With r2SCAN ΔSCF on r2SCAN+rVV10 geometries, we obtain for a surface Ru atom (bonded to H, 6 Al and 4 Ru, and to C of the adsorbate; 0.1 Å above the adsorbate-free surface's top heavy atom; one of 3 alike) beside reacted (benzene)(1,3-cyclohexadiene)ruthenium (split into C12H13Ru (on Al and Ru) and H (on Ru)) on clean RuAl(110) surface (coverage = 1.00/nm2) (remark: its lab check passed, but had no case like this; its calibration, in a metal, may not carry over; other products may be lower) a Ru 3d5/2 core-level binding energy relative to E_F (calibrated against one experimental peak) of 279.06 eV.
With RPBE ΔSCF on r2SCAN+rVV10 geometries, we obtain for a Ru atom (bonded to 7 C, and to 2 Ru of the surface) of intact adsorbed tricarbonyl(1,3-cyclohexadiene)ruthenium on adsorbate-free Ru(0001) (coverage = 0.99/nm2) (remark: its lab check passed, but had no case like this; at best metastable, as a reacted form is lower; less sure for a transition metal in a compound) a Ru 3d5/2 core-level binding energy relative to E_F (calibrated against one experimental peak) of 280.58 eV and a ΔBE(Ru 3d5/2) vs. the substrate peak of 0.59 eV.